Computed values

anatase TiO₂(001) with 10.9 HBr per nm² adsorbed on the clean surface, 1.28 nm^2 surface supercell / r²SCAN+rVV10 (remark: a lower structure may exist; a rebuilt layer, which a real surface needn't reach; the starting surface has a lower form) / mean Bader charge before the modification (lifted surface Ti bonded to 3 Br of the added atoms) 2.29 e / mean Bader charge after the modification (lifted surface Ti bonded to 3 Br of the added atoms) 1.99 e / mean length of the intact back bonds to O before the modification (lifted surface Ti bonded to 3 Br of the added atoms) 1.936 Å / mean length of the intact back bonds to O after the modification (lifted surface Ti bonded to 3 Br of the added atoms) 1.747 Å
rearranged bare (0001)-oriented beta-Si₃N₄ surface after adsorbing 5.3 × 10¹⁴ H atoms/cm², 1.50 nm^2 surface supercell / r²SCAN+rVV10 (remark: a rebuilt layer, which a real surface needn't reach) / mean Bader charge before the modification (surface N bonded to 1 H of the added atoms) -2.25 e / mean Bader charge after the modification (surface N bonded to 1 H of the added atoms) -1.96 e / mean length of the intact back bonds to Si before the modification (surface N bonded to 1 H of the added atoms) 1.653 Å / mean length of the intact back bonds to Si after the modification (surface N bonded to 1 H of the added atoms) 1.759 Å
initially bare ZrN(100), after adsorbing 1.2 F per nm², 0.84 nm² cell / r²SCAN+rVV10 / mean Bader charge before the modification (surface Zr bonded to 1 F of the added atoms) 1.99 e / mean Bader charge after the modification (surface Zr bonded to 1 F of the added atoms) 2.33 e / mean length of the intact back bonds to N before the modification (surface Zr bonded to 1 F of the added atoms) 2.268 Å / mean length of the intact back bonds to N after the modification (surface Zr bonded to 1 F of the added atoms) 2.319 Å
GaN(0001) surface with 3/4 ML NH₂ and 1/4 ML NH₃ atop Ga, after substitution of Br for 8.6 NH₂ per nm², 1.05 nm^2 surface supercell / r²SCAN+rVV10 (remark: a rebuilt layer, which a real surface needn't reach; the polar slab has an unscreened field) / mean Bader charge before the modification (surface Ga bonded to 1 Br of the added atoms) 1.68 e / mean Bader charge after the modification (surface Ga bonded to 1 Br of the added atoms) 1.61 e / mean length of the intact back bonds to N before the modification (surface Ga bonded to 1 Br of the added atoms) 1.940 Å / mean length of the intact back bonds to N after the modification (surface Ga bonded to 1 Br of the added atoms) 1.940 Å